formula & symmetry & method & VRH shear modulus G [GPa] & Young's modulus E in the Hill approximation [GPa] & elastic stiffness constant C$_{11}$ [GPa] & elastic stiffness constant C$_{12}$ [GPa] & elastic stiffness constant C$_{13}$ [GPa] & elastic stiffness constant C$_{33}$ [GPa] \\
\hline
NaLiSnF6 & P312 & PET-OMat-S (machine-learned potential) & 26.36 & 66.90 & 77.74 & 27.57 & 34.40 & 88.56 \\